crystal  space group  system  method  remark  result
bare (110) surface of GaAs  -  etch step *AsH2 + *AsH → *As + AsH3(g) (AsH3 forming from AsH2 and a neighbouring AsH; once the site has reacted with 3 HCl), 1.35 nm² supercell  transition-state theory on r2SCAN+rVV10  not checked against measurements; the initial surface may have a lower form; the products lie above the transition state  log10 of the rate constant of crossing the barrier in s⁻¹ (25 °C) -11.9; log10 of the rate constant of crossing the barrier in s⁻¹ (250 °C) -0.8; log10 of the rate constant of crossing the barrier in s⁻¹ (600 °C) 5.2
bare TiN(100)  -  W atom (bonded to 5 Cl, and to N of the surface) of intact adsorbed WCl5, coverage 0.86 per nm²  r2SCAN+rVV10  -  shortest bond length W-Cl 2.36 Å; longest bond length W-Cl 2.43 Å; bond length W-N (to the surface) 2.15 Å; height above the adsorbate-free surface's top heavy atom 2.2 Å
Co(acac)2 adsorbed on Co/Si-terminated CoSi(100) precovered with 5.1 CH3 per nm²  -  1.56 nm² cell, acac: acetylacetonate  RPBE//rev-vdW-DF2  the same calculation in rev-vdW-DF2 missed its lab check on clean surfaces  adsorption energy (negative if bound) 0.32 eV
reaction RhCl(CO)* → RhCl* + CO* on Si-terminated MnP-type RhSi(011) (axes b < a < c) precovered with 3.8 Cl per nm²  -  1.58 nm² surface supercell  optB88-vdW//rev-vdW-DF2  the same calculation in rev-vdW-DF2 missed its lab check on clean surfaces' barriers; the barrier may be too high, as the path starts above the reactants' lowest state; the saddle has no imaginary mode on a rigid slab  activation barrier from the adsorbed reactant 1.01 eV; reverse activation barrier from the separately adsorbed products 0.69 eV
one Ti atom on free-standing pristine monolayer 1H-MoS2, at 6% biaxial tension  -  at the transition state for passing through  r2SCAN+rVV10  the highest hop lies on one face, not in the crossing  distance from the sheet's mid-plane 2.60 Å; Hirshfeld moment of Ti 1.48 μB; shortest Ti-Mo distance 2.70 Å
amorphous-phase In2O3  -  In atom (neighbours O at 2.06, 2.12, 2.19, 2.20 and 2.20 Å; nearest metal In at 3.24 Å), no defects, quench #6  LAK ΔSCF on r2SCAN geometries  not checked against measurements; a learned potential made the glass  core-level In 3d binding-energy shift (relative to its element's mean in the defect-free film) 0.20 eV
TiBr4/SiH3N(CH3)2 thermal ALD process for TiSi on Si-terminated TiSi(210) (b < c < a setting)  -  doses: 10 Pa for 2 s then 100 Pa for 10 s, with 5 s purges  a mean-field microkinetic model on r2SCAN+rVV10//rev-vdW-DF2 (worse than guessing on published processes)  this model missed its lab check; some by-products' volatility is assumed; saturation is unsure, as dense layers rebuild the surface; no growth of TiSi, with solid C favoured; that may be false, as this functional puts deposition too far uphill  net Si growth per cycle (300 °C) 0.00 atoms/nm²; net Ti growth per cycle (300 °C) 0.00 atoms/nm²; net Si growth per cycle (400 °C) 0.00 atoms/nm²; net Ti growth per cycle (400 °C) 0.00 atoms/nm²
homogeneous gas reaction in which Nb(CH3)2Cl3 and Al(CH3)3 swap ligands to yield Nb(CH3)3Cl2 and Al(CH3)2Cl  -  -  PBE0-D3(BJ)//ωB97X-D3(BJ)  not checked against measurements  reaction enthalpy at 298 K -21.2 kJ/mol
WSi2  I4/mmm  Zr on W's site  RPBE on r2SCAN geometries  not checked against measurements; may not be converged with the cell's size  solution energy (against bulk Zr and bulk W) 0.30 eV
gaseous RuCl2Br  -  name: bromodichlororuthenium  G0W0@ωB97X-D3(BJ)//ωB97X-D3(BJ)  not checked against measurements  binding energy of occupied level 1 (counted from the highest, with levels of like energy grouped) 9.7 eV; binding energy of occupied level 2 (counted from the highest, with levels of like energy grouped) 10.1 eV; binding energy of occupied level 3 (counted from the highest, with levels of like energy grouped) 10.6 eV; binding energy of occupied level 4 (counted from the highest, with levels of like energy grouped) 10.7 eV; binding energy of occupied level 5 (counted from the highest, with levels of like energy grouped) 10.7 eV; binding energy of occupied level 6 (counted from the highest, with levels of like energy grouped) 10.9 eV
rutile SnO2  P42/mnm, #136  Zn_Sn-Sb_Sn complex, most favourable atomic arrangement for each defect charge  DFT-HSE06  the supercell may bias an open shell's anisotropy; not checked against measurements  transition level above the valence band top at a hydrostatic volume change of -1.5% (0/-1) 0.935 eV; transition level above the valence band top at a hydrostatic volume change of +1.5% (0/-1) 0.951 eV; transition level above the valence band top at -2% biaxial strain in the (001) plane (0/-1) 0.926 eV; transition level above the valence band top at +2% biaxial strain in the (001) plane (0/-1) 0.966 eV; transition level above the valence band top at -1% strain under uniaxial stress along [100] in the most favourable orientation (0/-1) 0.944 eV; transition level above the valence band top at +1% strain under uniaxial stress along [100] in the most favourable orientation (0/-1) 0.948 eV
TiSi2  Fddd  free-standing 1.24 nm thick (010) film, with a the shortest axis and c the longest, 18 atomic layers, both faces Si-terminated and cut 0.72 Å above the next Ti layer, with 4.9 H atoms/nm² adsorbed in an ordered layer on the top face  PBEsol on rescaled r2SCAN geometries  -  density of states at the Fermi level (per atom of the conductor) 0.474 states/(eV atom)
initially bare monoclinic WO3(001), after adsorbing 1.8 HBr per nm²  -  1.08 nm² cell  r2SCAN+rVV10  -  shift of the vacuum level from the unmodified surface (against the potential deep in the slab) -0.01 eV
MoH2Cp2 adsorbed on Mo(321) precovered with 10.8 NH per nm²  -  1.67 nm² surface supercell  RPBE//rev-vdW-DF2  the same calculation in rev-vdW-DF2 missed its lab check on clean surfaces; a pose with a barely broken bond is lower; an adsorbed state may be short-lived  adsorption energy (negative if bound) 0.18 eV
pair of identically oriented GaSe monolayers undergoing interlayer slip from AbbA BccB to AbbA CaaC stacking  -  at 8 GPa vertical pressure, sites listed from the bottom up, capitals for anions  rev-vdW-DF2  not checked against measurements  lattice constant (fixed at the lone layer's) 3.783 Å; change in the electrostatic potential step (vacuum above minus below) 121.5 mV; switchable 2D polarization (half the magnitude of the change in the vertical dipole per area) 0.538 pC/m; 2D elastic constant C11 of one layer 72.4 N/m; 2D elastic constant C12 of one layer 16.2 N/m
amorphous indium gallium oxide with an atomic In:Ga ratio of 1:5  -  O atom (bonded to 1 In and 2 Ga; 2.98 Å from the defect) at an O vacancy holding one H (charge +1; as H on metal; the missing O was bonded to 1 In and 2 Ga; nearest metals Ga at 1.6 Å, In at 2.3 Å, Ga at 2.7 Å, Ga at 2.9 Å and Ga at 3.2 Å)  DFT-r2SCAN  such values missed their lab check; a learned potential made the glass; includes a lasting rearrangement of the glass  quadrupole coupling C_Q of ¹⁷O 6.46 MHz; field-gradient asymmetry η 0.29
α-cristobalite SiO2(101) surface with 4.9 single silanol groups per nm²  -  Sn atom (in C5H15N2O3Sn; bonded to O and 2 N, and to O of the surface) of the adsorbed product of the step O-SnMe(NMe2)2* + O3 → O-Sn(NMe2)2(OOOMe)* (earlier: SnMe(NMe2)3 binds at O-H and loses NMe2 as HNMe2), surface coverage 0.61 nm⁻²  r2SCAN+rVV10  the product may have lower forms  bond length Sn-O 2.03 Å; shortest bond length Sn-N 2.04 Å; longest bond length Sn-N 2.06 Å; bond length Sn-O (to the surface) 1.95 Å; height above the adsorbate-free surface's top heavy atom 1.6 Å
hydroxyl-terminated wurtzite ZnO(0001) with bridging OH at a surface density of 5.6 nm⁻²  -  surface O atom (bonded to H and 2 Zn; accepting an H bond from O; 0.2 Å above the adsorbate-free surface's top heavy atom) beside the adsorbed product of the step O-H* + In(NMe2)3 → O-In(NMe2)2* + HNMe2, surface coverage 0.92 nm⁻²  PBEsol ΔSCF on r2SCAN+rVV10 geometries  its lab check passed, but had no case like this; the slab has an unscreened polarization field; the slab's own field lowers the top's lines by roughly 0.2 eV against the substrate's; the product may have lower forms; less sure, as electrons probably drifted into a level that the hole pulls down  core-level O 1s binding energy (from the vacuum level of the adsorbate-free surface, calibrated to one measured line) 534.72 eV; core-level O 1s binding-energy shift (relative to the substrate's own line) 1.19 eV
amorphous multicomponent oxide with In, Ga and Zn cations in a mole ratio of 1:1:4  -  O atom (bonded to 1 In, 1 Ga and 2 Zn; 3.47 Å from the defect) at an O vacancy (charge +2; the missing O was bonded to 1 Ga and 2 Zn; nearest metals Zn at 2.1 Å, Zn at 2.3 Å, Ga at 2.9 Å, Zn at 3.1 Å and Zn at 3.2 Å)  DFT-r2SCAN  not checked against measurements; a learned potential made the glass; without the cell's charged background, about 0.2 eV higher per unit of positive charge; with the core hole its sign may differ  initial-state O 1s binding-energy shift (relative to its element's mean in the defect-free film) 0.01 eV; initial-state O 1s binding-energy shift (relative to the same atom without the defect) -0.28 eV
amorphous In-Ga oxide (In:Ga = 1:1)  -  O atom (bonded to 1 In and 2 Ga; 3.30 Å from the defect) at an O vacancy (charge +2; the missing O was bonded to 2 In and 1 Ga; nearest metals In at 2.1 Å, In at 2.7 Å, Ga at 3.0 Å, Ga at 3.0 Å and Ga at 3.2 Å)  LAK on r2SCAN geometries  such values missed their lab check; a learned potential made the glass; includes a lasting rearrangement of the glass  quadrupole coupling C_Q of ¹⁷O 5.18 MHz
single Pd adatom at a close-packed step of Rh(100)  -  -  DFT-PBEsol  the same calculation in r2SCAN+rVV10 missed its lab check on barriers  hopping barrier on the upper terrace 0.861 eV; hopping barrier along the step's foot 0.558 eV; barrier for descending the step by a hop, from its upper edge 1.154 eV; Ehrlich-Schwoebel barrier by a hop (descent saddle less terrace saddle) 0.313 eV; barrier for descending the step by exchange, from its upper edge 1.458 eV; Ehrlich-Schwoebel barrier by exchange (descent saddle less terrace saddle) 0.616 eV
wurtzite GaN  -  H_i-S_N complex, total magnetization (μB): 0 for q = +2, 1 for q = +1  DFT-r2SCAN  one charge is never the lowest (negative U); the pair isn't bound at some charges; from an extrapolated curve; such values missed their lab check  relaxation energy (charge +1, from the geometry of charge +2) 0.79 eV; Huang Rhys factor (charge +1, from the geometry of charge +2) 23
a parallel bilayer of MgCl2 on HfS2 midway between AbC AbC and AbC BcA stacking  -  sites lettered from the bottom, anions in capitals, strained to a common lattice  DFT (LDA)  not checked against measurements  energy relative to AbC AbC stacking 15.33 meV per unit cell; interlayer spacing between the facing atomic planes 3.067 Å; electrostatic potential step (vacuum above minus below) 105.9 mV
AlN(10-10) slab whose top Al atoms each carry one NH2 and whose top N atoms each carry one H  -  reaction NH2* + H2O2 → OOH* + NH3 (surface group's replacement), 0.93 nm² surface cell  RPBE//r2SCAN+rVV10  not checked against measurements; other bonds change too  reaction energy (from the separated reactants to the separated products) -0.68 eV; reaction energy (from the separated reactants to the adsorbed products, before desorption) 0.79 eV